First-principles data

P on Ge's site next to S on Ge's site in diamond-cubic Ge (Fd-3m) (at the measured lattice, charge +1, atom: Ge with 1 S at 2.37 Å and 3 Ge at 2.42 to 2.47 Å, 2.4 Å from the defect) was studied in PBEsol ΔSCF on r2SCAN geometries (remark: such values missed their lab check; one k-point can split like atoms by about 0.3 eV; less sure, as charge may have moved towards the hole), where its core-level Ge 2p binding-energy shift (relative to the perfect crystal) equals 0.64 eV.
Within PBEsol ΔSCF on r2SCAN geometries, V_{O}–V_{O} in alpha-quartz GeO2 (P3_121, no. 152) (charge +2, atom: Ge with 4 O at 1.72 to 1.92 Å, part of the defect) (remark: such values missed their lab check; an unsure alignment) is found to have a core-level Ge 2p binding-energy shift (relative to the perfect crystal) of 1.44 eV.
A Ge atom (bonded to 3 Ge at 2.48 to 2.50 Å; 0.0 Å from the defect's centre; 0.5 Å into the Ge from the interface) at a Ge dangling bond (backed by three Ge) (charge -1; 0.5 Å into the Ge from the interface) in a stack of GeO2 on Ge(110) was studied in PBEsol ΔSCF on HSE06 geometries (remark: atoms' shifts narrowly missed their lab check; one small model of the interface), where its core-level Ge 2p binding-energy shift (relative to the mean line inside the Ge without the defect) equals -0.97 eV, its initial-state part of the Ge 2p shift (relative to the mean line inside the Ge without the defect) equals -1.08 eV and its final-state (screening) part of the Ge 2p shift (relative to the mean line inside the Ge without the defect) equals 0.11 eV.
Within PBEsol ΔSCF on HSE06 geometries, a Ge atom (bonded to 3 Si at 2.38 to 2.40 Å and 1 Ge at 2.43 Å; 3.8 Å from the defect's centre; 0.7 Å into the Si0.5Ge0.5 from the interface) at a Ge vacancy (charge 0; 3.5 Å into the Si0.5Ge0.5 from the interface) in a stack of commensurately grown Si0.5Ge0.5 on the (001) surface of silicon (remark: atoms' shifts narrowly missed their lab check; one small model of the interface) is found to have a core-level Ge 2p binding-energy shift (relative to the same atom without the defect) of -0.13 eV, an initial-state part of the Ge 2p shift (relative to the same atom without the defect) of -0.07 eV and a final-state (screening) part of the Ge 2p shift (relative to the same atom without the defect) of -0.06 eV.